diamond cubic Si, manganese substitutional, charge 0, spin 3/2, about C3v symmetry, nucleus: Si with 4 Si at 2.33 to 2.36 Å, 3.96 Å from the atom with the most spin, mean of 3 alike; HSE06 (remark: may be spin-contaminated; the isotropic part lacks core polarization); ²⁹Si HFC Axx (principal value of smallest magnitude) -6.41 MHz; intermediate-magnitude principal value of the ²⁹Si hyperfine tensor -6.58 MHz; largest-magnitude principal value of the ²⁹Si hyperfine tensor -9.16 MHz
α-quartz SiO2 (P3221), vacancy–phosphorus complex (V_Si–P_Si), charge 0, spin 1/2, about C1 symmetry, nucleus: Si with 4 O at 1.60 to 1.61 Å, 4.16 Å from the atom with the most spin; HSE06 (remark: the isotropic part lacks core polarization); ²⁹Si HFC Axx (principal value of smallest magnitude) -0.39 MHz; intermediate-magnitude principal value of the ²⁹Si hyperfine tensor -0.42 MHz; largest-magnitude principal value of the ²⁹Si hyperfine tensor -1.16 MHz
4H-SiC, copper incorporated on the silicon sublattice, 4H polytype, charge 0, spin 3/2, on the hexagonal site of Si, about C3v symmetry, nucleus: Si with 4 C at 1.86 to 1.89 Å, 3.09 Å from the atom with the most spin, mean of 6 alike; HSE06 (remark: the isotropic part lacks core polarization); ²⁹Si HFC Axx (principal value of smallest magnitude) 4.16 MHz; intermediate-magnitude principal value of the ²⁹Si hyperfine tensor 5.65 MHz; largest-magnitude principal value of the ²⁹Si hyperfine tensor 5.75 MHz
β-Si3N4 (P63/m), oxygen–aluminum complex (O_i–Al_Si), charge +1, spin 1, about C1 symmetry, nucleus: Si with 4 N at 1.72 to 1.74 Å, 3.49 Å from the atom with the most spin; HSE06 (remark: the isotropic part lacks core polarization); ²⁹Si HFC Axx (principal value of smallest magnitude) 10.3 MHz; intermediate-magnitude principal value of the ²⁹Si hyperfine tensor 10.7 MHz; largest-magnitude principal value of the ²⁹Si hyperfine tensor 11.1 MHz